Computed values

At the LDA (CP2K, on a learned potential's structure, grid ry: 600, mesh ang: 28, transmission mesh ang: 130) level, a (11-24) ruthenium grain boundary with the atom at the spacious site removed shows a specific resistance γ_R of 0.635 fΩ m². At the r2SCAN (our DFT code, on a learned potential's structure, mesh ang: 28, transmission mesh ang: 130) level, the second configuration of the Σ9(221) grain boundary in molybdenum shows a specific resistance γ_R of 0.944 fΩ m². According to LDA (CP2K, on a learned potential's structure), the Ru(10-12) GB with O_i at site 1 and O_Ru at the large-volume site has a specific resistance γ_R of 0.711 fΩ m². According to r2SCAN (CP2K, on a learned potential's structure, transmission mesh ang: 130), the second configuration of the Cu Σ17(530) GB has a specific resistance γ_R of 0.207 fΩ m². According to r2SCAN (our DFT code, on a learned potential's structure, mesh ang: 28, transmission mesh ang: 130), a Σ3(111) grain boundary in Cu with O in hole 1, in a 2-fold cell has a specific resistance γ_R of 1.183 fΩ m². At the r2SCAN (our DFT code, on a learned potential's structure) level, the S-doped Cu Σ17(410) grain boundary (spacious substitutional site) shows a specific resistance γ_R of 0.759 fΩ m². According to r2SCAN (our DFT code, on a learned potential's structure, cutoff ev: 600, lead ang: 30, mesh ang: 28, transmission mesh ang: 130), a Σ11(113) grain boundary in Mo with S in hole 2 has a specific resistance γ_R of 1.030 fΩ m². At the r2SCAN (our DFT code, mesh ang: 32, transmission mesh ang: 130) level, a Σ5(210) grain boundary in cobalt with sulfur segregated to interstitial site 1 shows a specific resistance γ_R of 1.322 fΩ m². According to LDA (SIESTA, on a learned potential's structure, single-ζ), the (110) twist grain boundary (Σ = 3) of Cu with C inserted interstitially in cavity 1 has a specific resistance γ_R of 0.504 fΩ m². According to r2SCAN (CP2K, on a learned potential's structure, mesh ang: 28, transmission mesh ang: 130), a (11-23) grain boundary in Ru with S in hole 2 and P for its tight atom has a specific resistance γ_R of 1.030 fΩ m². At the LDA (CP2K, on a learned potential's structure, grid ry: 600, mesh ang: 28, transmission mesh ang: 130) level, a Σ19(331) grain boundary in Rh with Si in hole 2 and B in hole 3 and B for its roomy atom and Si for its tight atom, in a 2-fold cell shows a specific resistance γ_R of 0.941 fΩ m². At the r2SCAN (CP2K, on a learned potential's structure, mesh ang: 28, transmission mesh ang: 130) level, a 2-fold supercell of the Σ5(310) GB in Mo containing O at interstitial position 1 shows a specific resistance γ_R of 0.916 fΩ m².